Calculated properties

Crystal	Case	Functional	Remark	Result
aqueous equilibrium [Ca(C$_3$H$_3$O$_4$)(H$_2$O)$_6$]⁺ + H$_2$O ⇌ [Ca(C$_3$H$_2$O$_4$)(H$_2$O)$_7$] + H⁺	ligand, in any protonation state: malonate	PBE0-D3(BJ)/SMD//B3LYP-D4 with no outer waters and a literature proton hydration energy	the same calculation in ωB97M-V/SMD missed its lab check; the method's mean absolute error on like measurements is 4.1 log units	acid dissociation exponent at 25 °C 8.9
loss of H⁺ and H$_2$O from aqueous [Ca(C$_2$H$_5$O$_7$P$_2$)(H$_2$O)$_6$]⁻ to give [Ca(C$_2$H$_4$O$_7$P$_2$)(H$_2$O)$_5$]²⁻	ligand, in any protonation state: 1-hydroxyethane-1,1-diphosphonate	LC-ωPBE-D3(BJ)/SMD//B3LYP-D4 with no outer waters and a literature proton hydration energy	the same calculation in ωB97M-V/SMD missed its lab check; the method's mean absolute error on like measurements is 4.1 log units	acid dissociation exponent at 25 °C 11.2
H⁺ release from [Sn(NH$_3$)(H$_2$O)$_4$]²⁺ yielding [Sn(NH$_3$)(OH)(H$_2$O)$_2$]⁺ + H$_2$O in water	-	ωB97M-V/SMD//B3LYP-D4 with no outer waters and a literature proton hydration energy	this method missed its lab check; the method's mean absolute error on like measurements is 4.1 log units	acid dissociation exponent at 25 °C -2.8; standard-state reaction Gibbs free energy (25 °C) -16.0 kJ/mol
the aqueous equilibrium [Co(C6H6O7)(H2O)3]⁺ ⇌ [Co(C6H5O7)(H2O)3] + H⁺	ligand, in any protonation state: citrate	ωB97M-V/SMD//B3LYP-D4 with no outer waters and a literature proton hydration energy	this method missed its lab check; the method's mean absolute error on like measurements is 4.1 log units; a species may have a lower form	acid dissociation exponent at 25 °C -5.6; standard-state reaction Gibbs free energy (25 °C) -32.1 kJ/mol